Simulation summary

Task: estimate the hybrid DFT (HSE06) result for the (11-20) V4W surface in R-3m, no. 166 (slab thickness = 8.5 Å).
Answer: density of states within about 0.2 eV of the Fermi level 0.845 states/eV per atom

Task: estimate the DFT (r2SCAN) result for Bi on the Sn site (6-fold site) in a sheet of Sn2O3 (sublattice concentration 1/12).
Answer: net spin moment of the cell 1 μB and largest spin moment on one atom 0.122 μB

Task: estimate the DFT (r2SCAN) result for Ge substituting for Al in Ag5Al in Pmmn (1 in 4).
Answer: density of states within about 0.4 eV of the Fermi level 0.280 states/eV per atom

Q: What does DFT-LDA give for Pb on the Ag site in Ag2GaAl4 in R-3m, no. 166 (sublattice concentration 1/8) (remark: doubtful: it includes the strain energy of another functional's geometry)?
A: The substitution energy is 1.56 eV.

Q: What does MACE-MPA-0 (machine-learned potential) give for Fe6AlGa2B6 in C2/m, no. 12?
A: The shear modulus (Hill average) is 119.9 GPa, the Young's modulus (Hill average) is 297.9 GPa, the highest zone-centre vibration of the computed cell is 873.0 cm⁻¹, the energy of mixing from Fe2AlB2 and Fe2GaB2 in the Cmmm structure is 4.916 meV/atom, the Poisson's ratio (Hill average) is 0.242 and the longitudinal speed of sound in a polycrystal is 7.059 km/s.

Q: What does PET-OMat-S (machine-learned potential) give for the (11-20) IrRh2Ni2Al5 surface in R3m, no. 160 (slab thickness = 4.2 Å)?
A: The surface energy is 1.70 J/m2.

Task: estimate the DFT (PBEsol) result for La2AsTe in Pmmn, no. 59.
Answer: volume 30.6 Å³/atom

Q: What does SevenNet-l3i5 (machine-learned potential) give for Ta6FeAl2 in P-62m, no. 189?
A: The volume is 17.2 Å³/atom.

Q: What does DFT-LDA give for the (100) YTi2Ir2 surface in I4/mmm, no. 139 (slab thickness = 6.3 Å)?
A: The density of states within about 0.2 eV of the Fermi level is 1.221 states/eV per atom.

Task: estimate the DFT (r2SCAN) result for Bi3SbW2O12 in Cm, no. 8 (remark: doubtful: it includes the strain energy of another functional's geometry).
Answer: energy of mixing from Bi2WO6 and Sb2WO6 in the C2/m structure 0.721 meV/atom

Task: estimate the DFT (r2SCAN) result for CsKCdPbO4 in P2/m.
Answer: shear modulus (Hill average) 32.69 GPa, Young's modulus (Hill average) 86.24 GPa, energy of mixing from K2CdPbO4 and Cs2CdPbO4 in the P2/m structure 42.17 meV/atom, Poisson's ratio (Hill average) 0.319, longitudinal speed of sound in a polycrystal 4.275 km/s and transverse speed of sound in a polycrystal 2.204 km/s

Q: What does DFT-LDA give for PbSn3Te4 in Cmmm, no. 65?
A: The volume is 30.6 Å³/atom.

Q: What does DFT (r2SCAN) give for Cs2GeI4 in I4/mmm, no. 139?
A: The lattice constant a is 5.891 Å and the lattice constant c is 19.24 Å.

Task: estimate the rev-vdW-DF2 result for Al on the In site in Ca2IrInN in P4/mmm, no. 123 (sublattice concentration 1/6).
Answer: density of states within about 0.4 eV of the Fermi level 0.455 states/eV per atom

Task: estimate the hybrid DFT (HSE06) result for La2Cu2Ga in Immm, no. 71.
Answer: theoretical band gap 0.00 eV

Q: What does DFT (PBEsol) give for Mo on the Hf site in Hf2Co3NiSi4 in P-4m2, no. 115 (sublattice concentration 1/8)?
A: The substitution energy is 2.30 eV.